First-principles data

| crystal | system | method | remark | stable charge across the gap of amorphous InGaZnO4 [e] |
|---|---|---|---|---|
| substitutional aluminum (Al_Ga) near the interface in an amorphous Al2O3-on-InGaZnO4 stack, both layers amorphous | 0.4 Å deep in the a-InGaZnO4 layer measured from interface 1, bonded to 4 O | r2SCAN meta-GGA | one site in one model; shallow levels aren't counted | 0.00 |
| near-interfacial V_O in model 2 of an amorphous SiO2/InGaZnO4 bilayer, both layers amorphous | 6.6 Å from interface 1 on the amorphous InGaZnO4 side | r2SCAN meta-GGA | one site in one model; shallow levels aren't counted; the defect moves or rebonds away from this site; a lower structure may be missing | 2 |
| defect complex of C_O and F near the interface of amorphous HfO2 on amorphous InGaZnO4 | 3.1 Å from interface 1 on the amorphous InGaZnO4 side | TASK | one site in one model; shallow levels aren't counted; includes a wider rearrangement of the stack | 5 |